Computed values

| Crystal | Symmetry | System | Theory | Remark | Result |
|---|---|---|---|---|---|
| β-Si3N4 | - | interstitial C, charge +3, spin 1/2, about Cs symmetry, nucleus: N with 3 Si at 1.72 to 1.75 Å, 2.61 Å from the atom with the most spin | PBEsol on HSE06 geometries | - | a_iso(¹⁴N) 4.22 MHz; ¹⁴N dipolar HFCC A_dip (A∥ = A_iso + 2A_dip) 1.17 MHz; CQ(¹⁴N) -2.06 MHz; spin-up minus spin-down electron count in the atom's Voronoi cell 0.023 electrons |
| w-AlN | - | nitrogen–aluminum divacancy, charge +1, spin 1/2, about C1 symmetry, nucleus: N with 3 Al at 1.86 to 1.88 Å, with the most spin | DD-PBE0 on HSE06 geometries | - | a_iso(¹⁴N) 29.9 MHz; ¹⁴N dipolar HFCC A_dip (A∥ = A_iso + 2A_dip) 36.7 MHz; CQ(¹⁴N) 5.44 MHz; spin-up minus spin-down electron count in the atom's Voronoi cell 0.813 electrons |
| wurtzite GaN | P6_3mc, no. 186 | interstitial H next to a Fe-for-Ga substitution, charge +1, spin 5/2, about C3v symmetry, nucleus: N with 1 Fe at 1.91 Å and 3 Ga at 1.95 to 1.99 Å, 1.91 Å from the atom with the most spin, mean of 3 alike | r²SCAN on HSE06 geometries | in a test radical the isotropic part was over 25% off the all-electron value | a_iso(¹⁴N) 5.37 MHz; ¹⁴N dipolar HFCC A_dip (A∥ = A_iso + 2A_dip) 0.82 MHz |
| sinoite (Si2N2O) | - | Si vacancy, charge -1, spin 1/2, about C1 symmetry, nucleus: N with 2 Si at 1.71 Å, with the most spin | r²SCAN on HSE06 geometries | this charge is never the stable one; in a test radical the isotropic part was over 25% off the all-electron value | a_iso(¹⁴N) 51.7 MHz; ¹⁴N dipolar HFCC A_dip (A∥ = A_iso + 2A_dip) 38.7 MHz |
| c-BN | - | B interstitial, charge +2, spin 1/2, about C3v symmetry, nucleus: N with 5 B at 1.48 to 1.71 Å, 1.48 Å from the atom with the most spin, mean of 3 alike | HSE06 | this charge is never the stable one | a_iso(¹⁴N) 6.46 MHz; ¹⁴N dipolar HFCC A_dip (A∥ = A_iso + 2A_dip) 2.48 MHz; CQ(¹⁴N) -1.11 MHz; quadrupolar asymmetry parameter ηQ 0.52; spin-up minus spin-down electron count in the atom's Voronoi cell 0.041 electrons; s-orbital spin population in the atom's PAW sphere 0.002 electrons |
| 4H-SiC | P63mc | interstitial H next to interstitial N, 4H polytype, charge +1, spin 1/2, about Cs symmetry, nucleus: N with 1 C at 1.35 Å and 2 Si at 1.75 to 1.77 Å, part of the defect and with the most spin | PBEsol on HSE06 geometries | - | a_iso(¹⁴N) 8.94 MHz; ¹⁴N dipolar HFCC A_dip (A∥ = A_iso + 2A_dip) 19.1 MHz; CQ(¹⁴N) -0.88 MHz; spin-up minus spin-down electron count in the atom's Voronoi cell 0.364 electrons |